Calculated properties

Compound; Symmetry; Case; Method; Remark; Result
orthorhombic In4PAsSb2; Pmm2, No. 25; -0.5% biaxial strain parallel to (001); PET-OMat-S+D3(BJ) (machine-learned potential); -; "energy relative to the unstrained cell 0.306 meV/atom; mean in-plane stress, positive in tension -0.314 GPa"
cubic copper(I) tetracyanoborate (CuBC4N4); P-43m, No. 215; -1.6% biaxial strain parallel to (001); HISS; -; calculated smallest direct gap 5.615 eV
cubic ScAgZnAl; F-43m, No. 216; +1% biaxial strain parallel to (001); DFT (PBEsol); -; volume 17 Å³/atom
tetragonal TaRu3Al2; P4/mmm, No. 123; -; DFT-LDA; -; volume 14 Å³/atom
monoclinic YSc2In2N5; Cm, No. 8; +4.5% biaxial strain parallel to (001); MACE-MPA-0 (machine-learned potential); -; "energy relative to the unstrained cell 45.12 meV/atom; mean in-plane stress, positive in tension 10.71 GPa"
orthorhombic Ta2WAl9; Fmmm, No. 69; -; DFT (PBEsol); -; phonon-limited resistivity at 300 K 46 μΩ cm
tetragonal La5In; P4/mmm, No. 123; -; DFT (PBEsol); -; "elastic constant C33 38.45 GPa; elastic constant C44 29.61 GPa; Poisson's ratio (Hill average) 0.279; longitudinal speed of sound in a polycrystal 2.704 km/s; transverse speed of sound in a polycrystal 1.498 km/s; elastic Debye temperature 155.7 K"
TeSe2; C2; +1.6% uniaxial strain along [010], other dimensions held; LDA (VWN); -; calculated band gap 0.9 eV
orthorhombic CsRbLi2Hg2S4; Cmm2, No. 35; -; r²SCAN+D3(BJ)-ATM; -; mean electron mass 0.58 m_e
orthorhombic TiTa2Ge6; C222, No. 21; -; DFT (r2SCAN); -; density of states within about 0.4 eV of the Fermi level 0.293 states/eV per atom
orthorhombic Mg3SeO2; Cmc21, No. 36; -; PET-OMAD-S+D3(BJ) (machine-learned potential); -; "shear modulus (Hill average) 47.67 GPa; Young's modulus (Hill average) 121.9 GPa; highest zone-centre vibration of the computed cell 566.9 cm⁻¹; Poisson's ratio (Hill average) 0.278; longitudinal speed of sound in a polycrystal 6.726 km/s; transverse speed of sound in a polycrystal 3.727 km/s"
orthorhombic InGa3AsBi3; Amm2, No. 38; -0.5% biaxial strain parallel to (001); DFT (PBEsol); without LO-TO splitting; top optical phonon 215 cm-1
tetragonal TaPt6Sn; P4/mmm, No. 123; -; hybrid DFT (HSE06); -; bulk modulus 243 GPa
MgRuSi2O6; C2/m; -; MVS; doubtful; mean electron mass 2.67 m_e
tetragonal Ba2CuO2F2; I4/mmm, No. 139; +5.4% shear, axes [110] and [001]; DFT (PBEsol); -; calculated band gap 0.0 eV
trigonal Cu2Ga3; P-3m1, No. 164; -; PET-OMAD-S (machine-learned potential); -; "shear modulus (Hill average) 10.74 GPa; Young's modulus (Hill average) 30.89 GPa; elastic constant C11 103.6 GPa; elastic constant C12 78.81 GPa; elastic constant C13 62.61 GPa; elastic constant C33 139.9 GPa"